DFT results

B2 IrSc in Pm-3m / r2SCAN meta-GGA / N(EF) with SOC 0.16 per eV per atom / cohesion energy calculated with SO coupling 6.30 eV per atom